DFT results

compound; space group; system; method; remark; calculated widest gap near the Fermi level [eV]; calculated gap between filled and empty levels [eV]
Ga2SeS; -; neutral missing gallium atom (next to 1 Ga, 2 S and 1 Se) in a sheet, 32-atom cell; r²SCAN; -; 2.090; 0.000
ZnCd7S8; #44; neutral missing cadmium atom (site 2 of 4), 32-atom cell; r²SCAN; doubtful: the moment doesn't fit the electron count, so bands are partly filled on this k-mesh; 0.628; 0.000
Al5Ga2As7; #160; neutral aluminum on the gallium site (site 1 of 2), 42-atom cell; HSEsol; -; 1.886; 1.886
calcite CaCO3; #167; sulfur-for-oxygen substitution, 1 in 24; vdW-DF-C09; -; 4.050; 4.050
GeAl2O4; #40; cadmium-for-aluminum substitution, 1 in 12; GGA-PBEsol; -; 2.637; 0.719
Mg3Zn4O7; R3; -; RS-DDH; -; 4.210; 4.210
Cd3ZnSeTe3; Pm; -; GGA-PBEsol; -; 0.546; 0.546
RbReO4; I41/a; -; GW (G0W0 from r2SCAN); -; 7.472; 7.472